Computed values

formula; symmetry; system; functional; remark; isotropic component of the ¹⁷⁷Hf hyperfine tensor [MHz]; b(¹⁷⁷Hf) in A∥ = a + 2b [MHz]
monoclinic HfO₂; P2₁/c, No. 14; N interstitial paired with a N interstitial, charge -1, spin 1/2, about Ci symmetry, nucleus: Hf with 7 O at 2.04 to 2.28 Å and 1 N at 2.43 Å, 2.43 Å from the atom with the most spin, mean of 2 alike; r²SCAN on HSE06 geometries; "hardly checked against measurements for such a metal; the orbital term is left out, and may be large; the isotropic part lacks core polarization"; 21.4; 2.62